We ran r2SCAN+rVV10 on Ge-doped, O-deficient polar orthorhombic Pca2_1 Hf₀.₅Zr₀.₅O₂ with Ge on 6.25% of cation sites and uncompensated vacancies on 1.56% of O sites (stress-free, one quasi-random Hf15Zr15Ge2O63 cell) (remark: not checked against measurements) and found that its ε_r^S (static, mean) is 24.0, its ⟨ε_∞⟩ is 4.91, its static dielectric constant along the long a axis at fixed strain is 21.7, its b-axis static k value at fixed strain is 24.9 and its clamped static relative permittivity along the polar axis c is 25.3.
We ran r2SCAN+rVV10 on polar orthorhombic (Pca21) ZrO₂ with Ba on 3.12% of the cation sites and compensating vacancies on 1.56% of the O sites ((111) film at +1% biaxial strain, one quasi-random Zr31BaO63 cell) (remark: not checked against measurements) and found that its ε_r^S (static, mean) is 26.3, its ε_⊥ (static, normal to the film plane, fixed strain) is 25.7, its ⟨ε_∞⟩ is 5.02, its static dielectric constant along the long a axis at fixed strain is 22.5, its b-axis static k value at fixed strain is 27.6 and its clamped static relative permittivity along the polar axis c is 28.9.